Simulation summary

HSE06 run on Rb₃AuSn₄ [Pmmn, orthorhombic] finished: lattice constant a = 7.296 Å, lattice constant b = 13.34 Å, lattice constant c = 6.642 Å, density = 4.768 g/cm³, mean distance to the nearest neighbour = 3.119 Å, shortest distance between two atoms = 2.813 Å
r²SCAN run on NiZrP₂ [P4/nmm, tetragonal], S-for-P substitution (8-fold site), site fraction 1/16 finished: lattice constant a = 3.609 Å, lattice constant c = 8.902 Å, mean distance from the doped site to its 8 nearest neighbours = 2.694 Å, change in volume per atom = 0.304 %
r²SCAN run on NaZnAsO4 [I-4], Hg substituting for Zn, 1 in 5 finished: lattice constant a = 4.952 Å, lattice constant c = 8.373 Å, mean distance from the doped site to its 4 nearest neighbours = 2.248 Å, change in volume per atom = 2.659 %
r²SCAN run on WPt₉In₂ [P4/mmm, tetragonal], Al-for-Pt substitution (site 3 of 4), site fraction 1/18 finished: lattice constant a = 4.005 Å, lattice constant c = 11.86 Å, mean distance from the doped site to its 12 nearest neighbours = 2.813 Å, change in volume per atom = -0.259 %
r²SCAN run on Ca₂Ir₅B₄ [Fmmm, orthorhombic] finished: lattice constant a = 5.497 Å, lattice constant b = 9.820 Å, lattice constant c = 11.27 Å
r²SCAN run on CaAsP2 [P-1] finished: lattice constant a = 5.667 Å, lattice constant b = 5.748 Å, lattice constant c = 5.797 Å
PBEsol run on AuCu3-type TmPt₃ finished: lattice constant a = 4.041 Å, density = 18.98 g/cm³, mean distance to the nearest neighbour = 2.857 Å, shortest distance between two atoms = 2.857 Å [experiment: a = 4.042 Å (ordered Cu3Au type)]
PBEsol run on Ni, substitutional Zr impurity, site fraction 1/27 finished: lattice constant a = 3.500 Å, mean distance from the doped site to its 12 nearest neighbours = 2.522 Å, change in volume per atom = 3.256 %
r²SCAN run on ordered Sn₀.₄Ge₀.₂Si₀.₄ [Imm2, orthorhombic] finished: lattice constant a = 4.183 Å, lattice constant b = 4.203 Å, lattice constant c = 29.80 Å
r²SCAN run on La₄AgZn₃ [P4/mmm, tetragonal], Sc-for-La substitution (next to 4 Ag, 6 La and 4 Zn), site fraction 1/16 finished: lattice constant a = 3.714 Å, lattice constant c = 15.05 Å, mean distance from the doped site to its 14 nearest neighbours = 3.304 Å, change in volume per atom = -3.116 %
r²SCAN run on TiTaAl₄ [I4̄m2, tetragonal], Cd-for-Al substitution (next to 8 Al and 4 Ti), site fraction 1/16 finished: lattice constant a = 3.968 Å, lattice constant c = 24.41 Å, mean distance from the doped site to its 12 nearest neighbours = 2.844 Å, change in volume per atom = 1.371 %
r²SCAN run on Ga₃AlN₃As [Cm, monoclinic], Si-for-Ga substitution (next to 4 N), 5.56% Si substitution finished: lattice constant a = 12.45 Å, lattice constant b = 3.366 Å, lattice constant c = 5.862 Å, mean distance from the doped site to its 4 nearest neighbours = 1.856 Å, change in volume per atom = -0.277 %
PBEsol run on ScNbCo₂ [P4/mmm, tetragonal] finished: lattice constant a = 3.031 Å, lattice constant c = 6.274 Å, density = 7.369 g/cm³, mean distance to the nearest neighbour = 2.620 Å, shortest distance between two atoms = 2.582 Å
r²SCAN run on Ba₂Pd₃Ga₄Sn [C222, orthorhombic] finished: lattice constant a = 6.366 Å, lattice constant b = 6.394 Å, lattice constant c = 10.94 Å
PBEsol run on Fe2B [I4/mcm], Ir substituting for Fe, 1 in 16 finished: lattice constant a = 5.020 Å, lattice constant c = 4.196 Å, mean distance from the doped site to its 15 nearest neighbours = 2.508 Å, change in volume per atom = 2.438 %
HSE06 run on Be2Cd2STe3 [Pmm2] finished: lattice constant a = 4.092 Å, lattice constant b = 4.164 Å, lattice constant c = 12.17 Å, density = 5.267 g/cm³, mean distance to the nearest neighbour = 2.509 Å, mean distance from Cd to its 4 nearest neighbours = 2.729 Å